Q: What does HSE06 give for a neutral vacant bromine site in CsSrBr3 (cesium strontium bromide) (R-3, no. 148) (simulation box of 30 atoms)?
A: The calculated widest gap near the Fermi level is 4.088 eV, the calculated gap between filled and empty levels is 0.623 eV, the net spin moment of the cell is 1 μB and the largest spin moment on one atom is 0.039 μB.